Computed values

formula  symmetry  system  theory  remark  result
monoclinic zirconium oxide  -  tungsten replacing zirconium (WZr), dopant-favourable growth limit, (Δμ_W, Δμ_Zr) = (0, -4.94) eV with respect to the elements  r²SCAN with HSE06 band edges  not checked against measurements  formation energy (charge +2, Fermi level at VBM) -5.49 eV; formation energy (charge +1, Fermi level at VBM) -2.53 eV; formation energy (charge 0, Fermi level at VBM) 0.93 eV; formation energy (charge -1, Fermi level at VBM) 5.85 eV; formation energy (charge -2, Fermi level at VBM) 11.00 eV; energy of defect formation with the Fermi level at the gap centre -0.28 eV
4H-carborundum  P6₃mc, no. 186  oxygen replacing carbon (OC), at the 2b Wyckoff position, CN = 4 (Si), d_avg = 1.88 Å, growth conditions most favourable for incorporation, Δμ(O) = -4.53 eV, Δμ(C) = -0.59 eV, zero = pure element  r²SCAN with HSE06 band edges  not checked against measurements  formation energy (charge +2, Fermi level at VBM) -0.53 eV; formation energy (charge +1, Fermi level at VBM) 1.63 eV; formation energy (charge 0, Fermi level at VBM) 4.27 eV; energy of defect formation with the Fermi level at the gap centre 2.61 eV